| Formula | Case | Theory | Remark | Result |
|---|---|---|---|---|
| a-HfO2 with an OH site density of 6.7 sites/nm² | reaction [C4H9S]* + ZrCl4 → Cl* + [C4H9S]ZrCl3 at a full inhibitor layer of butanethiol (bound by BuSH + OH* → C4H9S* + H2O; 3.3 per nm²), less one molecule per cell,, lateral cell area: 1.19 nm² | HSE06-D3(BJ)//r2SCAN+rVV10 | not checked against measurements; from a constrained structure, not a true saddle; one patch of a glass that a learned potential made | transition-state energy (relative to the separated reactants) -1.39 eV; activation barrier (from the adsorbed state) 0.54 eV |
| bare tungsten(110) | reaction [C6H5N]H* + SiH3(NiPr2) → [C6H5N]SiH3* + HNiPr2 (SiH3(NiPr2) = (diisopropylamino)silane) at a full inhibitor layer of aniline (bound by aniline → C6H6N* + ½ H2; 2.7 per nm²), lateral cell area: 1.48 nm² | rev-vdW-DF2//r2SCAN+rVV10 | not checked against measurements; an unconfirmed saddle; other bonds change too; the true top may be higher | transition-state energy (relative to the separated reactants) -0.91 eV; activation barrier (from the adsorbed state) 0.59 eV |
| pristine (100) surface of TiN | reaction RuCpEt(CO)2 → Ru(C5H5)(CO)2* + Et* (RuCpEt(CO)2 = dicarbonyl(cyclopentadienyl)(ethyl)ruthenium) at a full inhibitor layer of acetylacetone (enol) (bound by Hacac → C5H7O2* + ½ H2; 3.4 per nm²), lateral cell area: 1.78 nm² | optB88-vdW//r2SCAN+rVV10 | not checked against measurements; from a constrained structure, not a true saddle | transition-state energy (relative to the separated reactants) 4.42 eV; shift of the transition-state energy by the inhibitor (inhibited less uninhibited surface, each at its best site) 4.71 eV |
| bare ruthenium(0001) | reaction C2H5S* + H2 → C2H6S + H* at a full inhibitor layer of diethyl sulfide (bound by Et2S → C2H5S* + C2H5*; 2.5 per nm²), lateral cell area: 1.57 nm² | optB88-vdW//r2SCAN+rVV10 | r2SCAN+rVV10 missed its lab check on layers' densities and losses; the reference surface relaxed to a lower form | transition-state energy (relative to the separated reactants) 0.90 eV; reaction energy (from the separated reactants to the adsorbed products) 0.79 eV; reaction energy (from the separated reactants to the separated products) 1.63 eV; desorption energy of the gaseous product 0.83 eV |
| clean distorted cubic-phase TaN(100) | reaction HfCp(OMe)3 → C8H13HfO3* + H* (by C-H scission, with the H going to the surface's N; HfCp(OMe)3 = (cyclopentadienyl)trimethoxohafnium), lateral cell area: 1.54 nm² | rev-vdW-DF2//r2SCAN+rVV10 | r2SCAN+rVV10 missed its lab check on barriers; a structure isn't fully relaxed; its electronic state is in doubt; the ideal slab's distortion is peculiar to this cell | transition-state energy (relative to the separated reactants) -2.67 eV |
| methylated amorphous SiO2 (a model of SiOCH), with 2.8 Si-CH3 and 1.4 OH per nm² | reaction O-[C3H9Si]* + SiH(NMe2)3 → O-SiH(NMe2)2* + [C3H9Si]NMe2 (SiH(NMe2)3 = tris(dimethylamino)silane) at a full inhibitor layer of (dimethylamino)trimethylsilane (bound by SiMe3(NMe2) + H* → SiC3H9* + C2H7N; 0.7 per nm²), 1.45 nm² cell | r2SCAN+rVV10 | not checked against measurements; from a constrained structure, not a true saddle; one patch of a glass that a learned potential made; the slab may have a lower form | transition-state energy (relative to the separated reactants) 1.09 eV; activation barrier (from the adsorbed state) 1.83 eV |
| (2×1)-O/Mo(110) with 1/2 ML of O at 3-fold sites | reaction MoF6 → MoF5* + F*, lateral cell area: 1.12 nm² | RPBE//r2SCAN+rVV10 | r2SCAN+rVV10 missed its lab check on barriers; from a constrained structure, not a true saddle; its electronic state is in doubt | transition-state energy (relative to the separated reactants) 0.24 eV |
| β-Si3N4(0001) with 6.0 Cl and 6.0 NH per nm² | reaction Cl* + MoF6 → F* + MoF5Cl, 1.50 nm² cell | HSE06-D3(BJ)//r2SCAN+rVV10 with a ωB97M-V cluster correction | r2SCAN+rVV10 missed its lab check on barriers | transition-state energy (relative to the separated reactants) 1.54 eV |